Simulation summary

β-Si3N4(0001) (clean, reconstructed surface), one impact of a neutral 50 eV Ar atom, normal incidence, impact parameters 1.78 Å to N (0.8 Å deep) and 0.46 Å to Si (1.9 Å deep), slab at 0 K, depth measured from the topmost host atom, positive inward / r²SCAN molecular dynamics (remark: one trajectory, not a mean) / Ek(projectile) at t = 0.8 fs 50.03 eV / Ek(projectile) at t = 5 fs 49.89 eV / Ek(projectile) at t = 9.2 fs 48.92 eV / Ek(projectile) at t = 13.5 fs 45.23 eV / Ek(projectile) at t = 18.1 fs 32.09 eV / Ek(projectile) at t = 20.3 fs 19.37 eV
o-HfO2 (Pca21, No. 29), Y on the Hf site next to C on the O site, charge 0, spin 1/2, on the O site with 4 Hf at a mean 2.18 Å, about C1 symmetry, nucleus: C with 1 O at 1.44 Å, 3 Hf at 2.21 to 2.38 Å and 1 Y at 2.59 Å, part of the defect and with the most spin / r²SCAN on HSE06 geometries (remark: the electron may be partly the host's own) / integrated spin magnetization in the atom's Voronoi volume 0.657 electrons
aqueous-phase acidic Si–Br hydrolysis with H3O⁺ in a Si(SiH3)3–Br cluster representing silicon after halogen etching, plus 6 explicit H2O, etchant conc. 1 M, proceeding associatively / PBE0-D3(BJ)/SMD//B3LYP-D4 (remark: this method missed its lab check; probably too high, as the hydronium must stay beside the bond) / Gibbs energy change ΔG for forming the prereaction complex from the separated reactants at 25 °C 37.1 kJ mol⁻¹ / Gibbs energy change at 25 °C on going from the separated reactants to transition state 1 (Si-O formation accompanied by 2 H transfers) 36.0 kJ mol⁻¹ / free energy ΔG of the reaction intermediate referenced to infinitely separated reactants (adduct, 25 °C) 32.3 kJ mol⁻¹ / free energy of the second transition state (Si–Br bond breaking and hydrogen transfer) with respect to the isolated reactants at 25 °C 39.9 kJ mol⁻¹ / ΔG(separated reactants → product complex) at 25 °C 17.6 kJ mol⁻¹
C2H4(ads) on Rh(100), 1.16 nm² surface supercell / r²SCAN+rVV10//rev-vdW-DF2 / integral adsorption energy per adsorbate at 0.9 nm⁻² (negative if bound) -1.67 eV / integral adsorption energy per adsorbate at 1.7 nm⁻² (negative if bound) -1.66 eV / integral adsorption energy per adsorbate at 2.6 nm⁻² (negative if bound) -1.65 eV / integral adsorption energy per adsorbate at 3.4 nm⁻² (negative if bound) -1.64 eV / integral adsorption energy per adsorbate at 4.3 nm⁻² (negative if bound) -1.61 eV / integral adsorption energy per adsorbate at 5.2 nm⁻² (negative if bound) -1.56 eV